DFT results

r2SCAN+rVV10 gives Cs3ThPu2Te6 in C2/m a maximum sphere-projected spin moment of 5.27 μB.
r2SCAN shifted to the HSE06 gap predicts that scheelite-type CsRuO4 in No. 88 has a long-wavelength refractive index of 1.95, an optical permittivity ε_opt of 3.80, a refractive index at 589 nm of 1.87, a birefringence in the long-wavelength limit of 0.093, an optical birefringence at 589 nm of 0.126 and a direct absorption onset at α = 1 μm⁻¹ of 1.68 eV.